Simulation summary

crystal & symmetry & functional & result \\
\hline
In2S3 & C2/m & r²SCAN & mean Bader basin volume V$_{Bader}$ of In 17.1 Å³; mean Bader basin volume V$_{Bader}$ of S 28.4 Å³ \\
rhombohedral Li$_2$FeRh$_3$O$_8$ & No. 166 & r2SCAN+U & mean Bader basin volume V$_{Bader}$ of Li 3.4 Å³; mean Bader basin volume V$_{Bader}$ of Fe 7.6 Å³; mean Bader basin volume V$_{Bader}$ of Rh 11.2 Å³; mean Bader basin volume V$_{Bader}$ of O 13.0 Å³ \\
orthorhombic RaB$_2$O$_4$ & No. 60 & r²SCAN & mean Bader basin volume V$_{Bader}$ of Ra 28.8 Å³; mean Bader basin volume V$_{Bader}$ of B 1.8 Å³; mean Bader basin volume V$_{Bader}$ of O 18.3 Å³ \\
Mg30NiMnO32 & P4/mmm & r2SCAN+U & mean Bader basin volume V$_{Bader}$ of Mg 4.5 Å³; mean Bader basin volume V$_{Bader}$ of Ni 8.7 Å³; mean Bader basin volume V$_{Bader}$ of Mn 8.9 Å³; mean Bader basin volume V$_{Bader}$ of O 14.0 Å³ \\
rhombohedral BaMg$_2$Pd$_2$Ga$_2$ & No. 166 & r²SCAN & mean Bader basin volume V$_{Bader}$ of Ba 30.2 Å³; mean Bader basin volume V$_{Bader}$ of Mg 6.2 Å³; mean Bader basin volume V$_{Bader}$ of Pd 28.8 Å³; mean Bader basin volume V$_{Bader}$ of Ga 25.7 Å³ \\
Y6BiSb5 & C2/m & r2SCAN+rVV10 & mean Bader basin volume V$_{Bader}$ of Y 16.9 Å³; mean Bader basin volume V$_{Bader}$ of Bi 43.5 Å³; mean Bader basin volume V$_{Bader}$ of Sb 42.5 Å³ \\
orthorhombic La$_2$Ni$_9$Si & No. 65 & r²SCAN & mean Bader basin volume V$_{Bader}$ of La 19.0 Å³; mean Bader basin volume V$_{Bader}$ of Ni 12.9 Å³; mean Bader basin volume V$_{Bader}$ of Si 14.1 Å³ \\
orthorhombic ordered Zr$_{0.5}$Ti$_{2.5}$Nb & No. 42 & r²SCAN & mean Bader basin volume V$_{Bader}$ of Zr 19.6 Å³; mean Bader basin volume V$_{Bader}$ of Ti 15.0 Å³; mean Bader basin volume V$_{Bader}$ of Nb 26.0 Å³ \\
orthorhombic Ba$_2$In$_5$P$_5$ & No. 62 & r2SCAN+rVV10 & mean Bader basin volume V$_{Bader}$ of Ba 27.5 Å³; mean Bader basin volume V$_{Bader}$ of In 22.4 Å³; mean Bader basin volume V$_{Bader}$ of P 29.8 Å³ \\
tetragonal ZrFe$_2$Si$_2$ & No. 139 & r²SCAN & mean Bader basin volume V$_{Bader}$ of Zr 13.9 Å³; mean Bader basin volume V$_{Bader}$ of Fe 12.3 Å³; mean Bader basin volume V$_{Bader}$ of Si 16.4 Å³ \\
cubic ordered Cs$_{0.25}$Na$_{0.75}$SrCl$_3$ & No. 204 & r2SCAN+rVV10 & mean Bader basin volume V$_{Bader}$ of Cs 38.5 Å³; mean Bader basin volume V$_{Bader}$ of Na 10.6 Å³; mean Bader basin volume V$_{Bader}$ of Sr 18.4 Å³; mean Bader basin volume V$_{Bader}$ of Cl 37.6 Å³ \\
fluckite CaMn(HAsO$_4$)$_2$·2H$_2$O & - & r2SCAN+U+rVV10 & mean Bader basin volume V$_{Bader}$ of Ca 12.1 Å³; mean Bader basin volume V$_{Bader}$ of Mn 10.2 Å³; mean Bader basin volume V$_{Bader}$ of H 1.8 Å³; mean Bader basin volume V$_{Bader}$ of As 7.7 Å³; mean Bader basin volume V$_{Bader}$ of O 16.6 Å³ \\
trigonal LiTlTcF$_6$ & No. 163 & r²SCAN & mean Bader basin volume V$_{Bader}$ of Li 3.0 Å³; mean Bader basin volume V$_{Bader}$ of Tl 31.9 Å³; mean Bader basin volume V$_{Bader}$ of Tc 10.5 Å³; mean Bader basin volume V$_{Bader}$ of F 15.7 Å³ \\
monoclinic Au$_4$In$_2$Bi$_3$ & No. 12 & r2SCAN+rVV10 & mean Bader basin volume V$_{Bader}$ of Au 24.1 Å³; mean Bader basin volume V$_{Bader}$ of In 19.8 Å³; mean Bader basin volume V$_{Bader}$ of Bi 28.3 Å³ \\
La2SnO2Se3 & Pnma & r²SCAN & mean Bader basin volume V$_{Bader}$ of La 19.9 Å³; mean Bader basin volume V$_{Bader}$ of Sn 18.5 Å³; mean Bader basin volume V$_{Bader}$ of O 13.4 Å³; mean Bader basin volume V$_{Bader}$ of Se 31.5 Å³ \\
trigonal BaPdCr$_2$O$_8$ & No. 147 & r²SCAN & mean Bader basin volume V$_{Bader}$ of Ba 23.8 Å³; mean Bader basin volume V$_{Bader}$ of Pd 13.5 Å³; mean Bader basin volume V$_{Bader}$ of Cr 7.4 Å³; mean Bader basin volume V$_{Bader}$ of O 15.8 Å³ \\
tetragonal Sc$_2$Cu$_2$Ga & No. 127 & r²SCAN & mean Bader basin volume V$_{Bader}$ of Sc 11.3 Å³; mean Bader basin volume V$_{Bader}$ of Cu 19.2 Å³; mean Bader basin volume V$_{Bader}$ of Ga 22.7 Å³ \\
monoclinic Nb$_4$W$_3$ & No. 8 & r²SCAN & mean Bader basin volume V$_{Bader}$ of Nb 15.6 Å³; mean Bader basin volume V$_{Bader}$ of W 18.8 Å³ \\
Zr4RhAg & Cmmm & r²SCAN & mean Bader basin volume V$_{Bader}$ of Zr 17.9 Å³; mean Bader basin volume V$_{Bader}$ of Rh 25.2 Å³; mean Bader basin volume V$_{Bader}$ of Ag 22.1 Å³ \\
monoclinic Sr$_5$Fe$_4$MoO$_{15}$ & No. 12 & r2SCAN+U & mean Bader basin volume V$_{Bader}$ of Sr 15.5 Å³; mean Bader basin volume V$_{Bader}$ of Fe 7.0 Å³; mean Bader basin volume V$_{Bader}$ of Mo 8.1 Å³; mean Bader basin volume V$_{Bader}$ of O 12.3 Å³ \\
rhombohedral UBi & No. 166 & r2SCAN+rVV10 & mean Bader basin volume V$_{Bader}$ of U 25.6 Å³; mean Bader basin volume V$_{Bader}$ of Bi 40.5 Å³ \\
KNiFe2Cl8 & C2/m & r2SCAN+U+rVV10 & mean Bader basin volume V$_{Bader}$ of K 22.1 Å³; mean Bader basin volume V$_{Bader}$ of Ni 10.1 Å³; mean Bader basin volume V$_{Bader}$ of Fe 12.1 Å³; mean Bader basin volume V$_{Bader}$ of Cl 29.8 Å³ \\
La5AuGe3 & P-62m & r²SCAN & mean Bader basin volume V$_{Bader}$ of La 24.8 Å³; mean Bader basin volume V$_{Bader}$ of Au 27.9 Å³; mean Bader basin volume V$_{Bader}$ of Ge 34.7 Å³ \\
L10 PtHg & - & r²SCAN & mean Bader basin volume V$_{Bader}$ of Pt 18.3 Å³; mean Bader basin volume V$_{Bader}$ of Hg 16.9 Å³ \\